| Crystal | Symmetry | System | Theory | Remark | Isotropic ¹⁰⁷Ag hyperfine coupling a [MHz] | Axial ¹⁰⁷Ag hyperfine coupling b (A∥ = a + 2b) [MHz] |
|---|---|---|---|---|---|---|
| wurtzite zinc monoxide | P6_3mc | defect pair of Li on the Zn site and Ag on the Zn site, charge -1, spin 1/2, about Cs symmetry, nucleus: Ag with 4 O at 2.02 to 2.31 Å, part of the defect and with the most spin | DD-PBE0 on HSE06 geometries | transition-metal guests' couplings missed their lab check; the orbital term is left out, and may be large | -15.2 | -29.0 |